| Compound | Symmetry | Case | Functional | Result |
|---|---|---|---|---|
| WS2 | P63/mmc, no. 194 | - | PET-OMat-S+D3(BJ) (machine-learned potential) | elastic constant C44 13.30 GPa; Poisson's ratio (Hill average) 0.233 |
| Hf2ZrCN2 | P3m1, no. 156 | - | PET-OMat-S (machine-learned potential) | elastic constant C44 164.0 GPa |
| Fe4Sb2TeSe | P-6m2, no. 187 | (1+1) SL | MACE-MPA-0 (machine-learned potential) | elastic constant C44 48.17 GPa; Poisson's ratio (Hill average) 0.266; longitudinal speed of sound in a polycrystal 3.938 km/s; transverse speed of sound in a polycrystal 2.225 km/s; elastic Debye temperature 285.9 K |
| HfZrSnSiO8 | I-4m2, no. 119 | (1+1) SL | MACE-MPA-0 (machine-learned potential) | elastic constant C44 38.90 GPa; highest zone-centre vibration of the computed cell 910.2 cm⁻¹; Poisson's ratio (Hill average) 0.361; longitudinal speed of sound in a polycrystal 6.744 km/s; transverse speed of sound in a polycrystal 3.147 km/s; elastic Debye temperature 455.2 K |